Relaxed structures from a DFT study of these cases:
- a 2-atom W cluster on bare RuAl(110)
- a single W adatom on bare RuAl(110)
- a 3-atom W cluster on bare RuAl(110)
- a 4-atom W cluster on bare RuAl(110)
- a 5-atom W cluster on bare RuAl(110)
- a 6-atom W cluster on bare RuAl(110)

They can include metastable forms and reference structures, such as a clean host or a free molecule. Learned potentials proposed many of the starting structures, and made any amorphous part.

A slab (Al32Ru32W5), relaxed in RPBE with the first 32 atoms held:
69
Lattice="11.9071 0 0 -5.9535 8.4196 0 0 0 24.8" pbc="T T F"
Al 1.488 0 2
Al 4.465 0 2
Al 7.442 0 2
Al 10.419 0 2
Ru 0 2.105 2
Ru 2.977 2.105 2
Ru 5.954 2.105 2
Ru 8.93 2.105 2
Al -1.488 4.21 2
Al 1.488 4.21 2
Al 4.465 4.21 2
Al 7.442 4.21 2
Ru -2.977 6.315 2
Ru 0 6.315 2
Ru 2.977 6.315 2
Ru 5.954 6.315 2
Ru 0 0 4.105
Ru 2.977 0 4.105
Ru 5.954 0 4.105
Ru 8.93 0 4.105
Al -1.488 2.105 4.105
Al 1.488 2.105 4.105
Al 4.465 2.105 4.105
Al 7.442 2.105 4.105
Ru -2.977 4.21 4.105
Ru 0 4.21 4.105
Ru 2.977 4.21 4.105
Ru 5.954 4.21 4.105
Al -4.465 6.315 4.105
Al -1.488 6.315 4.105
Al 1.488 6.315 4.105
Al 4.465 6.315 4.105
Al 1.468 0.012 6.231
Al 4.486 0.012 6.231
Al 7.462 0.008 6.246
Al 10.398 0.008 6.246
Al -1.467 4.198 6.231
Al 1.509 4.202 6.246
Al 4.445 4.202 6.246
Al 7.421 4.198 6.231
Ru -2.977 6.315 6.205
Ru 0.042 6.315 6.219
Ru 5.911 6.315 6.219
Ru 0 2.105 6.297
Ru 2.977 2.088 6.289
Ru 5.954 2.105 6.296
Ru 8.931 2.122 6.289
Ru 2.977 6.315 6.252
Al -1.463 6.315 8.131
Al 7.416 6.315 8.131
Ru 2.976 4.236 8.4
Ru 2.977 8.394 8.4
Ru 5.968 0.004 8.488
Ru 11.892 0.003 8.488
Al 1.498 2.118 8.485
Al 4.455 2.118 8.485
Al 7.453 2.092 8.485
Al 10.409 2.093 8.485
Ru -2.977 4.216 8.495
Ru 0.015 4.207 8.488
Ru 5.939 4.206 8.488
Al 1.474 6.315 8.469
Al 4.48 6.314 8.469
Ru -2.977 8.413 8.494
W -1.495 4.998 10.378
W 7.449 4.998 10.378
W -4.458 7.632 10.378
W -1.495 7.632 10.379
W -2.977 6.314 11.937

A slab (Al32Ru32W6), relaxed in PBEsol with the first 32 atoms held:
70
Lattice="11.9071 0 0 -5.9535 8.4196 0 0 0 24.8" pbc="T T F"
Al 1.488 0 2
Al 4.465 0 2
Al 7.442 0 2
Al 10.419 0 2
Ru 0 2.105 2
Ru 2.977 2.105 2
Ru 5.954 2.105 2
Ru 8.93 2.105 2
Al -1.488 4.21 2
Al 1.488 4.21 2
Al 4.465 4.21 2
Al 7.442 4.21 2
Ru -2.977 6.315 2
Ru 0 6.315 2
Ru 2.977 6.315 2
Ru 5.954 6.315 2
Ru 0 0 4.105
Ru 2.977 0 4.105
Ru 5.954 0 4.105
Ru 8.93 0 4.105
Al -1.488 2.105 4.105
Al 1.488 2.105 4.105
Al 4.465 2.105 4.105
Al 7.442 2.105 4.105
Ru -2.977 4.21 4.105
Ru 0 4.21 4.105
Ru 2.977 4.21 4.105
Ru 5.954 4.21 4.105
Al -4.465 6.315 4.105
Al -1.488 6.315 4.105
Al 1.488 6.315 4.105
Al 4.465 6.315 4.105
Al 1.488 0.009 6.117
Al 1.488 8.412 6.125
Al 4.497 0.002 6.167
Al 10.388 0.002 6.167
Ru -0.019 2.101 6.219
Ru 2.996 2.1 6.219
Ru 5.965 2.112 6.199
Ru 8.919 2.111 6.199
Al -1.522 4.222 6.166
Al 1.489 4.205 6.192
Al 4.499 4.222 6.166
Al 7.442 4.236 6.198
Ru -2.965 6.352 6.224
Ru 5.941 6.352 6.223
Ru 0.001 6.293 6.252
Ru 2.977 6.293 6.252
Al 1.488 2.062 8.206
Ru 6.001 0.01 8.325
Ru 8.883 0.011 8.325
Al 4.566 2.154 8.278
Al 7.442 2.158 8.324
Al 10.319 2.155 8.278
Ru -2.976 4.244 8.282
Ru 5.952 4.243 8.282
Al -1.462 6.282 8.35
Al 1.489 6.335 8.348
Al 4.44 6.283 8.349
Al 7.441 6.287 8.299
Ru -2.959 8.385 8.328
Ru 5.936 8.385 8.328
Ru -0.024 4.173 8.394
Ru 3.002 4.173 8.394
W 4.526 0.219 10.176
W 10.357 0.221 10.176
W 1.489 4.193 10.224
W 1.489 0.166 10.46
W 0.003 2.063 10.465
W 2.975 2.062 10.464

A slab (Al32Ru32W6), relaxed in PBEsol with the first 32 atoms held:
70
Lattice="11.9071 0 0 -5.9535 8.4196 0 0 0 24.8" pbc="T T F"
Al 1.488 0 2
Al 4.465 0 2
Al 7.442 0 2
Al 10.419 0 2
Ru 0 2.105 2
Ru 2.977 2.105 2
Ru 5.954 2.105 2
Ru 8.93 2.105 2
Al -1.488 4.21 2
Al 1.488 4.21 2
Al 4.465 4.21 2
Al 7.442 4.21 2
Ru -2.977 6.315 2
Ru 0 6.315 2
Ru 2.977 6.315 2
Ru 5.954 6.315 2
Ru 0 0 4.105
Ru 2.977 0 4.105
Ru 5.954 0 4.105
Ru 8.93 0 4.105
Al -1.488 2.105 4.105
Al 1.488 2.105 4.105
Al 4.465 2.105 4.105
Al 7.442 2.105 4.105
Ru -2.977 4.21 4.105
Ru 0 4.21 4.105
Ru 2.977 4.21 4.105
Ru 5.954 4.21 4.105
Al -4.465 6.315 4.105
Al -1.488 6.315 4.105
Al 1.488 6.315 4.105
Al 4.465 6.315 4.105
Ru 0.049 6.316 6.129
Al 1.514 0.02 6.202
Al 4.478 -0.001 6.206
Al 7.425 0.029 6.176
Al 10.386 0.016 6.156
Al -1.482 4.207 6.209
Al 1.474 4.181 6.166
Al 4.446 4.195 6.166
Al 7.47 4.196 6.201
Ru -2.969 6.319 6.176
Ru 2.93 6.313 6.152
Ru 5.952 6.319 6.156
Ru -0.005 2.091 6.267
Ru 2.993 2.086 6.259
Ru 5.95 2.117 6.26
Ru 8.943 2.127 6.258
Al 4.409 6.31 8.026
Al -1.324 6.26 8.09
Al 7.391 6.337 8.107
Ru 8.88 0.033 8.331
Ru 11.82 0.007 8.344
Ru 0.063 4.184 8.282
Ru 2.922 4.171 8.326
Ru 0.028 8.402 8.295
Al 1.51 2.025 8.418
Al 4.438 2.045 8.399
Al -1.535 2.18 8.41
Al 7.449 2.151 8.399
Ru 5.908 4.211 8.363
Al 1.527 6.314 8.353
Ru -2.976 4.327 8.469
Ru -2.936 8.291 8.481
W 4.362 4.914 10.17
W -2.687 6.491 10.25
W 4.316 7.658 10.196
W 7.216 4.998 10.374
W -4.81 7.724 10.411
W 5.611 6.303 11.812

A slab (Al32Ru32W6), relaxed in PBEsol with the first 32 atoms held:
70
Lattice="11.9071 0 0 -5.9535 8.4196 0 0 0 24.8" pbc="T T F"
Al 1.488 0 2
Al 4.465 0 2
Al 7.442 0 2
Al 10.419 0 2
Ru 0 2.105 2
Ru 2.977 2.105 2
Ru 5.954 2.105 2
Ru 8.93 2.105 2
Al -1.488 4.21 2
Al 1.488 4.21 2
Al 4.465 4.21 2
Al 7.442 4.21 2
Ru -2.977 6.315 2
Ru 0 6.315 2
Ru 2.977 6.315 2
Ru 5.954 6.315 2
Ru 0 0 4.105
Ru 2.977 0 4.105
Ru 5.954 0 4.105
Ru 8.93 0 4.105
Al -1.488 2.105 4.105
Al 1.488 2.105 4.105
Al 4.465 2.105 4.105
Al 7.442 2.105 4.105
Ru -2.977 4.21 4.105
Ru 0 4.21 4.105
Ru 2.977 4.21 4.105
Ru 5.954 4.21 4.105
Al -4.465 6.315 4.105
Al -1.488 6.315 4.105
Al 1.488 6.315 4.105
Al 4.465 6.315 4.105
Al 10.379 0.011 6.15
Al 4.426 4.198 6.15
Al 1.522 0.02 6.172
Al 4.483 0.001 6.187
Al 7.429 0.005 6.203
Ru -0.002 2.096 6.226
Ru 2.979 2.101 6.234
Ru 5.952 2.113 6.226
Ru 8.932 2.109 6.234
Al -1.471 4.209 6.186
Al 1.475 4.204 6.203
Al 7.476 4.191 6.173
Ru -2.972 6.315 6.211
Ru 0.002 6.314 6.201
Ru 2.939 6.314 6.164
Ru 5.984 6.315 6.16
Al 4.458 6.315 8.024
Al 7.402 6.315 8.227
Ru -0.022 0.038 8.27
Al 7.443 2.026 8.337
Al -1.492 2.147 8.348
Al 4.463 2.063 8.347
Al 1.488 2.186 8.337
Ru 5.931 4.172 8.27
Ru -0.007 4.259 8.288
Al -1.516 6.316 8.331
Ru -0.005 8.371 8.289
Ru 2.977 0.037 8.382
Ru 3.022 4.225 8.392
Ru 8.933 4.173 8.382
Al 1.526 6.314 8.369
Ru 3.021 8.404 8.393
W 4.565 5.024 10.236
W 4.565 7.606 10.237
W 7.311 4.334 10.256
W -4.598 8.299 10.256
W -3.295 6.317 10.557
W 6.195 6.315 11.66

A slab (Al32Ru32W6, net moment 4.7 μB), relaxed in r2SCAN+rVV10 with the first 32 atoms held:
70
Lattice="11.9071 0 0 -5.9535 8.4196 0 0 0 24.8" pbc="T T F"
Al 1.488 0 2
Al 4.465 0 2
Al 7.442 0 2
Al 10.419 0 2
Ru 0 2.105 2
Ru 2.977 2.105 2
Ru 5.954 2.105 2
Ru 8.93 2.105 2
Al -1.488 4.21 2
Al 1.488 4.21 2
Al 4.465 4.21 2
Al 7.442 4.21 2
Ru -2.977 6.315 2
Ru 0 6.315 2
Ru 2.977 6.315 2
Ru 5.954 6.315 2
Ru 0 0 4.105
Ru 2.977 0 4.105
Ru 5.954 0 4.105
Ru 8.93 0 4.105
Al -1.488 2.105 4.105
Al 1.488 2.105 4.105
Al 4.465 2.105 4.105
Al 7.442 2.105 4.105
Ru -2.977 4.21 4.105
Ru 0 4.21 4.105
Ru 2.977 4.21 4.105
Ru 5.954 4.21 4.105
Al -4.465 6.315 4.105
Al -1.488 6.315 4.105
Al 1.488 6.315 4.105
Al 4.465 6.315 4.105
Al 1.488 0.006 6.117
Al 1.488 8.417 6.121
Al 4.493 0.003 6.169
Al 10.391 0.003 6.169
Ru -0.014 2.102 6.226
Ru 2.991 2.102 6.226
Ru 5.961 2.113 6.204
Ru 8.923 2.113 6.204
Al -1.525 4.223 6.17
Al 1.489 4.207 6.192
Al 4.502 4.223 6.17
Al 7.442 4.234 6.211
Ru 5.942 6.35 6.226
Ru -2.965 6.35 6.226
Ru 0.001 6.296 6.251
Ru 2.976 6.296 6.251
Al 1.489 2.065 8.212
Ru 6.002 0.015 8.342
Ru 8.882 0.015 8.342
Al 4.553 2.151 8.271
Al 7.442 2.166 8.305
Al 10.331 2.151 8.272
Ru -2.966 4.241 8.312
Ru 5.942 4.241 8.311
Al -1.46 6.286 8.33
Al 1.489 6.336 8.33
Al 4.437 6.286 8.33
Al 7.442 6.278 8.278
Ru -0.019 4.177 8.412
Ru 2.996 4.178 8.412
Ru -2.961 8.384 8.353
Ru 5.938 8.384 8.353
W 4.53 0.218 10.185
W 10.354 0.219 10.185
W 1.488 4.205 10.244
W 1.488 0.175 10.496
W -0.004 2.071 10.49
W 2.981 2.07 10.49

A slab (Al32Ru32W6), relaxed in RPBE with the first 32 atoms held:
70
Lattice="11.9071 0 0 -5.9535 8.4196 0 0 0 24.8" pbc="T T F"
Al 1.488 0 2
Al 4.465 0 2
Al 7.442 0 2
Al 10.419 0 2
Ru 0 2.105 2
Ru 2.977 2.105 2
Ru 5.954 2.105 2
Ru 8.93 2.105 2
Al -1.488 4.21 2
Al 1.488 4.21 2
Al 4.465 4.21 2
Al 7.442 4.21 2
Ru -2.977 6.315 2
Ru 0 6.315 2
Ru 2.977 6.315 2
Ru 5.954 6.315 2
Ru 0 0 4.105
Ru 2.977 0 4.105
Ru 5.954 0 4.105
Ru 8.93 0 4.105
Al -1.488 2.105 4.105
Al 1.488 2.105 4.105
Al 4.465 2.105 4.105
Al 7.442 2.105 4.105
Ru -2.977 4.21 4.105
Ru 0 4.21 4.105
Ru 2.977 4.21 4.105
Ru 5.954 4.21 4.105
Al -4.465 6.315 4.105
Al -1.488 6.315 4.105
Al 1.488 6.315 4.105
Al 4.465 6.315 4.105
Al 1.488 0.008 6.18
Al 4.492 0.003 6.23
Al 10.392 0.003 6.23
Al -1.519 4.221 6.221
Al 4.496 4.221 6.221
Al 1.488 8.415 6.176
Ru -0.014 2.103 6.279
Ru 2.991 2.103 6.278
Ru 5.961 2.111 6.252
Ru 8.923 2.111 6.252
Al 1.488 4.204 6.252
Al 7.442 4.236 6.257
Ru 0.001 6.295 6.299
Ru 2.975 6.295 6.299
Ru -2.965 6.351 6.271
Ru 5.941 6.351 6.271
Al 1.488 2.067 8.33
Al 4.555 2.135 8.383
Al 10.329 2.135 8.383
Al 7.442 2.166 8.42
Ru -2.966 4.241 8.396
Ru 5.943 4.241 8.396
Al -1.459 6.293 8.436
Al 1.488 6.328 8.432
Al 4.436 6.293 8.436
Al 7.442 6.288 8.386
Ru 6.006 0.012 8.451
Ru 8.878 0.012 8.45
Ru -0.022 4.174 8.529
Ru 2.999 4.174 8.529
Ru -2.959 8.387 8.468
Ru 5.936 8.386 8.469
W 4.547 0.204 10.358
W 10.336 0.204 10.357
W 1.488 4.249 10.401
W -0.023 2.082 10.646
W 3.001 2.083 10.645
W 1.489 0.179 10.654

A slab (Al32Ru32W6, net moment 3.1 μB), relaxed in r2SCAN+rVV10 with the first 32 atoms held:
70
Lattice="11.9071 0 0 -5.9535 8.4196 0 0 0 24.8" pbc="T T F"
Al 1.488 0 2
Al 4.465 0 2
Al 7.442 0 2
Al 10.419 0 2
Ru 0 2.105 2
Ru 2.977 2.105 2
Ru 5.954 2.105 2
Ru 8.93 2.105 2
Al -1.488 4.21 2
Al 1.488 4.21 2
Al 4.465 4.21 2
Al 7.442 4.21 2
Ru -2.977 6.315 2
Ru 0 6.315 2
Ru 2.977 6.315 2
Ru 5.954 6.315 2
Ru 0 0 4.105
Ru 2.977 0 4.105
Ru 5.954 0 4.105
Ru 8.93 0 4.105
Al -1.488 2.105 4.105
Al 1.488 2.105 4.105
Al 4.465 2.105 4.105
Al 7.442 2.105 4.105
Ru -2.977 4.21 4.105
Ru 0 4.21 4.105
Ru 2.977 4.21 4.105
Ru 5.954 4.21 4.105
Al -4.465 6.315 4.105
Al -1.488 6.315 4.105
Al 1.488 6.315 4.105
Al 4.465 6.315 4.105
Al 1.52 0.022 6.175
Al 4.486 0 6.191
Al 7.424 0.002 6.205
Al 10.382 0.011 6.154
Ru -0.002 2.098 6.226
Ru 2.979 2.104 6.233
Ru 5.952 2.112 6.226
Ru 8.933 2.106 6.233
Al -1.468 4.21 6.191
Al 1.471 4.208 6.205
Al 4.429 4.199 6.154
Al 7.474 4.188 6.176
Ru -2.975 6.315 6.215
Ru -0.001 6.315 6.205
Ru 2.945 6.315 6.172
Ru 5.985 6.315 6.171
Al 4.458 6.315 8.03
Al 7.409 6.315 8.228
Ru -0.021 0.035 8.301
Al 7.443 2.03 8.317
Al -1.493 2.144 8.328
Al 4.461 2.066 8.328
Al 1.489 2.18 8.317
Ru 5.933 4.175 8.301
Ru -0.003 4.254 8.313
Al -1.514 6.315 8.314
Al 1.519 6.315 8.347
Ru -0.004 8.375 8.313
Ru 2.979 0.036 8.397
Ru 3.013 4.227 8.406
Ru 8.933 4.174 8.397
Ru 3.013 8.402 8.406
W 7.327 4.332 10.283
W 4.556 5.029 10.255
W 4.556 7.601 10.255
W -4.58 8.298 10.283
W -3.264 6.315 10.557
W 6.2 6.315 11.669

A slab (Al32Ru32W6), relaxed in RPBE with the first 32 atoms held:
70
Lattice="11.9071 0 0 -5.9535 8.4196 0 0 0 24.8" pbc="T T F"
Al 1.488 0 2
Al 4.465 0 2
Al 7.442 0 2
Al 10.419 0 2
Ru 0 2.105 2
Ru 2.977 2.105 2
Ru 5.954 2.105 2
Ru 8.93 2.105 2
Al -1.488 4.21 2
Al 1.488 4.21 2
Al 4.465 4.21 2
Al 7.442 4.21 2
Ru -2.977 6.315 2
Ru 0 6.315 2
Ru 2.977 6.315 2
Ru 5.954 6.315 2
Ru 0 0 4.105
Ru 2.977 0 4.105
Ru 5.954 0 4.105
Ru 8.93 0 4.105
Al -1.488 2.105 4.105
Al 1.488 2.105 4.105
Al 4.465 2.105 4.105
Al 7.442 2.105 4.105
Ru -2.977 4.21 4.105
Ru 0 4.21 4.105
Ru 2.977 4.21 4.105
Ru 5.954 4.21 4.105
Al -4.465 6.315 4.105
Al -1.488 6.315 4.105
Al 1.488 6.315 4.105
Al 4.465 6.315 4.105
Al 1.517 0.017 6.235
Al 4.482 0.001 6.244
Al 10.386 0.006 6.21
Al -1.472 4.209 6.243
Al 4.432 4.204 6.21
Al 7.471 4.193 6.236
Ru 2.945 6.315 6.225
Ru 5.983 6.315 6.221
Al 7.427 0.005 6.256
Ru -0.002 2.094 6.27
Ru 2.979 2.103 6.283
Ru 5.952 2.116 6.27
Ru 8.933 2.107 6.282
Al 1.473 4.205 6.256
Ru -2.973 6.315 6.269
Ru 0 6.315 6.254
Al 4.461 6.315 8.148
Ru -0.02 0.032 8.399
Al 7.439 2.038 8.425
Al -1.488 2.138 8.438
Al 4.465 2.072 8.438
Al 1.485 2.172 8.425
Ru 5.934 4.178 8.399
Ru -0.003 4.253 8.403
Al -1.515 6.315 8.434
Al 7.413 6.315 8.35
Ru -0.003 8.377 8.403
Ru 2.98 0.04 8.51
Ru 3.01 4.222 8.52
Ru 8.934 4.171 8.51
Al 1.516 6.315 8.47
Ru 3.01 8.407 8.521
W 7.307 4.316 10.438
W 4.554 5.022 10.421
W 4.555 7.607 10.422
W -4.601 8.315 10.438
W -3.279 6.316 10.739
W 6.198 6.314 11.882
